compound & symmetry & theory & remark & ΔHf [eV per atom] & measured \\
\hline
CaO2 & Cmcm, No. 63 & RPA@r²SCAN & - & -2.14 & CaO2 (tetragonal, I4/mmm): formation enthalpy -659 kJ/mol \\
Y2Rh & Fm-3m, No. 225 & AM05+SOC & doubtful: it includes the strain energy of another functional's geometry & -0.46 & - \\
Mg2ZnN2 & C2/m, No. 12 & GGA-PBEsol & - & -0.51 & - \\
Ga3AlPSb3 & Cm, No. 8 & LDA & doubtful: it includes the strain energy of another functional's geometry & -0.18 & - \\